First-principles data

formula & case & functional & remark & quadrupole coupling C_Q of ¹¹⁵In [MHz] \\
\hline
InGaZnO$_4$ in the amorphous state & In atom (bonded to 5 O; 3.03 Å from the defect) at interstitial H (charge -1; as H on metal; nearest metals Zn at 1.7 Å, Ga at 1.9 Å, In at 3.0 Å, In at 3.3 Å and Zn at 3.4 Å) & LAK on r2SCAN geometries & such values missed their lab check, which had only other elements; a learned potential made the glass; usually not the lowest form at this charge & 208 \\